First-principles data

Formula, Space group, System, Method, Remark, Result
amorphous In-Ga-O with In:Ga = 2:1, -, "O atom (bonded to 2 In and 2 Ga; 3.31 Å from the defect) at an O vacancy (charge 0; the missing O was bonded to 1 In and 2 Ga; nearest metals In at 1.5 Å, Ga at 1.9 Å, In at 3.2 Å, Ga at 3.2 Å and Ga at 3.4 Å)", LAK on r²SCAN geometries, such values missed their lab check; a learned potential made the glass; includes a lasting rearrangement of the glass, quadrupole coupling C_Q of ¹⁷O -2.38 MHz
alpha-Al2O3, R-3c, "Si on Al's site, net spin 1 μB at charge 0 and 0 μB at charge -1, in a metastable form at charge 0", HISS, it has rearranged away from the named sites; one charge is never the lowest (negative U); such values missed their lab check, emission width at 0 K (hole capture at charge -1) 0.89 eV
polar Pca2_1 Hf0.5Zr0.5O2(001) slab between the Ti faces of two TiN(111) electrodes shorted together, -, "8 cation planes thick, ordered alloy, rock-salt TiN strained to fit the film, abrupt single-domain model, polarization counted from cubic fluorite, with 1/2 N added for each outermost cation at its top interface, at the bottom electrode", r²SCAN+rVV10, "this method missed its lab check; a band edge is near the Fermi level in r2SCAN+rVV10, so carriers may spill into the film; includes any change in the interface's bonding", effective screening length 0.046 Å
4H-SiC(0001) slab with one H adsorbed on every first-layer Si atom, -, "those unreacted Si-H bonds that were held in place (8 per cell) around the step Si-H* + SiMe3(NMe2) → Si-SiMe3* + HNMe2, 1.0 nm² supercell", finite-field PBEsol, not checked against measurements; each bond is taken as a local mode, "summed infrared intensity of their stretches (before the step, field normal to the surface) 100 km/mol"
the product complex of the gas-phase ligand exchange Co(CH2CHCH2)(CO)3 + Al(C2H5)3 → Co(C2H5)(CO)3 + Al(CH2CHCH2)(C2H5)2, -, singlet, PW6B95-D3(BJ)//ωB97X-D3(BJ), not checked against measurements, enthalpy at 298 K relative to the separated reactants 16.7 kJ/mol
hexagonal niobium nitride (NbN), #187, Cl bound to the N vacancy, RPBE on rescaled r²SCAN geometries, "not checked against measurements; the small cell strains the interstitial, raising its energy", log10 of the vacancies per host atom needed to trap half of the Cl (100 °C) -101.5; log10 of the vacancies per host atom needed to trap half of the Cl (400 °C) -56.0; log10 of the vacancies per host atom needed to trap half of the Cl (800 °C) -35.0
cubic nickel silicide (NiSi2), #225, Li diffusing interstitially, r²SCAN, -, Bader charge of Li (in the lowest state) 0.84 e; magnetic moment of Li (in the lowest state) 0 μB; relaxation volume (in the lowest state) 8.3 Å³; shortest Li-Si distance (in the lowest state) 2.42 Å; shortest Li-Ni distance (in the lowest state) 2.68 Å
free-standing (111) slab of monoclinic (P21/c) Hf0.5Zr0.5O2 with 6 cation layers, -, "Hf and Zr in alternate planes, bare, doped with 1 Si for Hf per 49 Å² cell, dopants in the second cation layer", r²SCAN+rVV10, not checked against measurements, mean effective coordination number of Si 4.0; mean bond length of Si 1.655 Å; mean Bader charge of Si 3.20 e; mean change in the bond vectors far from the dopants 0.03 Å